Calculated properties

V_O–Cl complex near the a-SiO$_{2}$/a-InGaZnO$_{4}$ interface, model 2, at a depth of 3.2 Å in amorphous InGaZnO$_{4}$ from interface 1 | HISS (remark: one site in one model; not checked against measurements) | binding energy (positive if bound) relative to a free Cl atom (charge +1 before and after) 3.81 eV | binding energy (positive if bound) relative to a free Cl atom (Fermi level at the CBM of amorphous InGaZnO4) 2.90 eV